| compound | symmetry | system | theory | volume [Å³ per atom] |
|---|---|---|---|---|
| PbSc2Te4 | R-3m | - | rVV10 | 32.2 |
| Cd2Si2P3I3 | Cm | - | rev-vdW-DF2 | 25.0 |
| Fe3Ni2 | C2/m | -2.4% biaxial strain parallel to (100) | EAM (force field) | 10.8 |
| Rh3Te8 | R-3 | uniaxial [1-100] strain of -1.5% | PET-OMat-S (machine-learned potential) | 25.0 |